DFT results

Y2Sc3N5 in I4/mmm
functional: DFT (PBEsol)
V/N: 13 A^3/atom

ordered Mg₀.₅Zn₀.₅O in P4̄m2, -0.75% biaxial strain parallel to (001)
functional: PBE+U+D3(BJ)
calculated VBM–CBM gap: 2.2 eV
experimental value: Mg0.5Zn0.5O (alloy): band gap = 4.5 eV (film)

SrZn₂N₂ in P2/m
functional: rev-vdW-DF2
V/N: 15 A^3/atom

YPd4B in P6/mmm
functional: optB88-vdW
D(E) averaged from about 0.4 eV below to about 0.4 eV above EF: 0.328 states/eV per atom

Fe₃CoTe₄ in P4̄m2, -3% biaxial strain parallel to (001)
functional: DFT (PBE)
magnetization M: 0.8 μB/atom

MnP-type FeP in Pnma, +2% biaxial strain parallel to (010)
functional: SevenNet-l3i5 (machine-learned potential)
strain energy: 6.313 meV/atom
mean biaxial stress (tension positive): 4.718 GPa

Ge₂SbGaTe₅ in P3m1
functional: rSCAN
D(E) averaged from about 0.2 eV below to about 0.2 eV above EF: 0.245 states/eV per atom

monoclinic WO₃ in P2₁/c, uniaxial [100] strain of -2.4%, laterally clamped
functional: DFT (PBE)
strain energy: 2.112 meV/atom
uniaxial stress (tension positive): -1.727 GPa

Pd₂NiB₃ in Cmcm
functional: DFT (PBEsol)
d_max from B to its first coordination shell: 1.819 angstrom

LaYO₃ in P3m1, -0.5% biaxial strain parallel to (101̄0)
functional: DFT (PBE)
V/N: 15 A^3/atom

Ba₄Ti₃O₁₀ in Cmce, uniaxially strained by -2.25% along [010]
functional: DFT (PBEsol)
d_max from Ba to its first coordination shell: 2.845 angstrom
⟨ε⊥⟩: 0.476 %

Co3Sn3Si in Cm
functional: DFT (r2SCAN)
calculated density: 8.011 g/cc
average distance from each atom to its closest neighbor: 2.397 angstrom
unit-cell parameter a: 12.18 angstrom
lattice constant b: 3.798 angstrom
c-axis length: 5.385 angstrom
interaxial angle β in the conventional cell: 111.0 deg